- SrCu3Hf4O12 in Im-3: r2SCAN+U EFG asymmetry parameter η at the Hf site 0.00, modulus of the hafnium nuclear quadrupole coupling e²Qq/h 62.3 MHz, max. NQR freq. (Hf) 13.4 MHz, EFG tensor eigenvalue V_zz for O 4.17 ×10²¹ V/m², EFG asymmetry parameter η at the O site 0.37, modulus of the oxygen nuclear quadrupole coupling e²Qq/h 2.58 MHz
- Li2GeSiSe4 in Pmn21: r2SCAN Si–Se nearest-neighbor distance 2.26 Å, Ge–Se nearest-neighbor distance 2.51 Å, Li–Se nearest-neighbor distance 2.58 Å
- Sr7Bi3N2 in Cmmm: r2SCAN+rVV10 EFG tensor eigenvalue V_zz for N -0.96 ×10²¹ V/m², EFG asymmetry parameter η at the N site 0.43, modulus of the nitrogen nuclear quadrupole coupling e²Qq/h 0.473 MHz, max. NQR freq. (N) 0.406 MHz
- AlCrF5 in Immm: r2SCAN+U Cr atomic magnetic moment μ(Cr) 3.12 μ_B
- Tl4InCl5 in I4: r2SCAN+rVV10 EFG tensor eigenvalue V_zz for Tl 2.75 ×10²¹ V/m², EFG asymmetry parameter η at the Tl site 0.87, EFG tensor eigenvalue V_zz for In -14.1 ×10²¹ V/m², EFG asymmetry parameter η at the In site 0.00, modulus of the indium nuclear quadrupole coupling e²Qq/h 264 MHz, max. NQR freq. (In) 43.9 MHz
- HfZrCoSi2 in C2/m: r2SCAN maximum spin moment within an atomic sphere 0.85 μ_B
- NaMgCl3 in R-3: r2SCAN elastic tensor component C15 3.3 GPa
- BaAcAlSe4 in P21/m: r2SCAN+rVV10 Se 4p orbital occupancy per atom 4.8, centroid of the occupied Se 4p PDOS (E_VBM = 0) -2.03 eV
- La8CuAu2 in C2/m: r2SCAN EFG tensor eigenvalue V_zz for Cu 1.70 ×10²¹ V/m², EFG asymmetry parameter η at the Cu site 0.30, modulus of the copper nuclear quadrupole coupling e²Qq/h 9.06 MHz, max. NQR freq. (Cu) 4.60 MHz
- Ti4MoNi3 in Pmmm: r2SCAN net magnetization 0.0 Bohr magnetons per atom
- K2Li2CeS4 in C2/m: r2SCAN K 3p orbital occupancy per atom 6.0, centroid of the occupied K 3p PDOS (E_VBM = 0) -12.88 eV, Ce 5d orbital occupancy per atom 2.2, Ce 4f orbital occupancy per atom 1.0, centroid of the occupied Ce 4f PDOS (E_VBM = 0) -0.57 eV, S 3p orbital occupancy per atom 4.9
- CoIn2NpO8 in C2/m: r2SCAN+U volume 13 Å^3/atom
- MgS in R3m: r2SCAN conduction-band density-of-states effective mass 0.28 m₀, N_C (300 K) 3.7e+18 cm^-3, energy offset of the second conduction band from the first 1.18 eV, hole effective mass 1.8 m₀, density of states effective mass of holes 2.8 m₀, effective DOS N_v (T = 300 K) 1.2e+20 cm^-3
- SrCaMo2O8 in I-4m2: r2SCAN dE_g/dP -0.4 meV/GPa, theoretical volumetric deformation potential of the energy gap 0.03 eV, theoretical direct band gap deformation potential ∂E_g,dir/∂ln V 0.03 eV, bulk modulus (K) 71.9 GPa
- C13H17NO3SSe2 in P-1: r2SCAN+rVV10 electron effective mass along a 0.39 m₀
- LaY2 in P-3m1: r2SCAN shear modulus μ 21.0 GPa, Young modulus 52.0 GPa, Poisson's ratio 0.24, mass per unit volume 5.02 g/cm³, bulk modulus (K) 33.1 GPa, elastic anisotropy (universal index) 1.9
- SrRhPd2Ga4 in R-3m: r2SCAN real part of the dielectric constant at a wavelength of 633 nm -1.2, imaginary part of the dielectric function at 633 nm 11
- Au6ZnSb in P4/mmm: r2SCAN reflectance at a wavelength of 450 nm 60 %, reflectance at a wavelength of 550 nm 68 %, reflectance at a wavelength of 633 nm 72 %, reflectance at a wavelength of 650 nm 73 %
- Ba2RhHfO6 in Fm-3m: r2SCAN d ln M/d ln V 0.12, bulk modulus (K) 174 GPa
- La3TiBi5 in P63/mcm: r2SCAN+rVV10 average Bader volume per La atom 23.9 Å³, average Bader volume per Ti atom 13.1 Å³, average Bader volume per Bi atom 36.2 Å³
- C13H13CuKN2O3S in P-1: r2SCAN+rVV10 elastic tensor component C44 6.3 GPa, elastic tensor component C55 9.1 GPa, elastic tensor component C66 4.1 GPa, elastic tensor component C14 0.9 GPa, elastic tensor component C15 -5.0 GPa, elastic tensor component C16 -2.1 GPa
- Pb4GaSb3O13 in R3m: r2SCAN Pb 6s orbital occupancy per atom 1.8, centroid of the occupied Pb 6s PDOS (E_VBM = 0) -5.44 eV, Pb 6p orbital occupancy per atom 1.0, centroid of the occupied Pb 6p PDOS (E_VBM = 0) -3.11 eV, Ga 4s orbital occupancy per atom 0.5, centroid of the occupied Ga 4s PDOS (E_VBM = 0) -5.81 eV
- V3Mo2B6 in Cmmm: r2SCAN σ_abs/V for a small spherical nanoparticle in water at λ = 400–700 nm 14 μm²/μm³, σ_abs/V for a small spherical nanoparticle in water at λ = 700–1350 nm 5.0 μm²/μm³
- Ba2Cu6As5 in I4/mmm: r2SCAN real part of the dielectric constant at a wavelength of 633 nm -0.91, imaginary part of the dielectric function at 633 nm 5.5
- CoNi9Sb2 in P4/mmm: r2SCAN Co 3d orbital occupancy per atom 7.7, Co 3d-band center vs. E_F (occupied states) -2.96 eV, Ni 3d orbital occupancy per atom 8.9, Ni 3d-band center vs. E_F (occupied states) -2.19 eV, Sb 5s orbital occupancy per atom 1.6, Sb 5s-band center vs. E_F (occupied states) -11.12 eV
- Ca3RuGa3 in C2/m: r2SCAN elastic tensor component C11 67.3 GPa, elastic tensor component C12 35.9 GPa, elastic tensor component C13 26.6 GPa, elastic tensor component C22 71.9 GPa, elastic tensor component C23 37.2 GPa, elastic tensor component C33 100 GPa
- SrPd9Ga2 in I41/amd: r2SCAN Pd–Ga nearest-neighbor distance 2.59 Å, Sr–Pd nearest-neighbor distance 3.30 Å
- ScNi4Ge2 in P42/mnm: r2SCAN theoretical band-gap energy 0.0 eV
- Ti2TaPd in P4/mmm: r2SCAN modulus of the tantalum nuclear quadrupole coupling e²Qq/h 2052 MHz, max. NQR freq. (Ta) 440 MHz, EFG tensor eigenvalue V_zz for Pd -9.65 ×10²¹ V/m², EFG asymmetry parameter η at the Pd site 0.00, modulus of the palladium nuclear quadrupole coupling e²Qq/h 154 MHz, max. NQR freq. (Pd) 46.2 MHz
- Rb3Co2Cl8 in R-3m: r2SCAN+U+rVV10 net magnetization 0.0 Bohr magnetons per atom
- La2CeYN4 in P2/m: r2SCAN Ce–N nearest-neighbor distance 2.47 Å, Y–N nearest-neighbor distance 2.48 Å, La–N nearest-neighbor distance 2.63 Å
- Zr3Zn5 in Amm2: r2SCAN bulk resistivity times mean free path along the axis where the product is largest 22.7 ×10⁻¹⁶ Ω m²